First-principles data

crystal	symmetry	system	functional	remark	result
Sr₂Ca₂MgCdP₄	Cm, no. 8	-	GGA-PBEsol	-	enthalpy of formation -1.03 eV/atom
ZrAu₂ (1 0 0) surface	I4/mmm, no. 139	t_film = 3.5 Å	r²SCAN	-	surface energy γ 1.71 J m⁻²
Nb₇Au	P4/mmm, no. 123	neutral gold vacancy, Au-rich case, periodic cell with 32 atoms	r²SCAN	-	ΔE_f 3.07 eV
Y₄ZnGa₃	Pmm2, no. 25	silicon-for-gallium substitution (site 3 of 3), 1 in every 12 substituted	r²SCAN+SOC	doubtful: it includes the strain energy of another functional's geometry	ΔE_sub -0.37 eV
AgIn₅ (0 1 0) surface	Cmmm, no. 65	t_film = 19.6 Å	HSE	-	calculated band-gap energy 0.00 eV
BaCaCdSb2	Cmc21	neutral Cd interstitial, 30-atom cell	r²SCAN	-	maximum atomic displacement in the host lattice 0.170 Å
BaPd₃Ga₂	P6/mmm, no. 191	gold-for-palladium substitution, 1 in every 18 substituted	WC	doubtful: it includes the strain energy of another functional's geometry	ΔE_sub 0.73 eV
Sr₂P₂O₇ (strontium diphosphate)	C2/m, no. 12	-	GGA-PBEsol	-	calculated band-gap energy 4.96 eV